When β-Ge3N4 (P63/m) is calculated with HSE06, the calculated E_gap is 3.70 eV.

When Y2Zr2O7 (P-1) is calculated with r2SCAN, the calculated E_gap is 3.91 eV.

We ran r2SCAN on ZnAlGeN3 (Pna21) and found that its calculated E_gap is 3.05 eV.

When IrSb2O5 (Cc) is calculated with r²SCAN+rVV10, the calculated E_gap is 0.00 eV.

When CsHgTeO3 (R-3m) is calculated with HSE06, the calculated E_gap is 3.45 eV.

When Na2CBr (Immm) is calculated with r2SCAN, the calculated E_gap is 3.95 eV.

We ran HSE06 on the cadmium chromium sulfide Cd7Cr22S40 (C2) and found that its calculated E_gap is 0.81 eV.

When TiGeNbTe4 (Cm) is calculated with r²SCAN+rVV10, the calculated E_gap is 0.00 eV.

We ran DD-r²SCANH on CaCO3 (P-1) and found that its calculated E_gap is 9.30 eV.

When the lead lanthanum tungsten oxide PbLa3W4O14 (C2/m) is calculated with r²SCAN+U, the calculated E_gap is 0.83 eV.

We ran r²SCAN+rVV10 on Zn6Mn2As2Te5 (P42/nmc) and found that its calculated E_gap is 0.91 eV.

We ran r²SCAN+rVV10 on intermetallic TaIr (Pmma) and found that its calculated E_gap is 0.00 eV.

When ilmenite-type CaPbO3 is calculated with DD-r²SCANH with spin-orbit coupling, the calculated E_gap is 3.60 eV.

We ran r2SCAN on intermetallic FeIr (I41/amd) and found that its calculated E_gap is 0.00 eV.

We ran r2SCAN on the strontium rhodium selenide SrRh2Se4 (Pmmn) and found that its calculated E_gap is 0.90 eV.

When Tc3Sn (Pmmn) is calculated with r2SCAN, the calculated E_gap is 0.00 eV.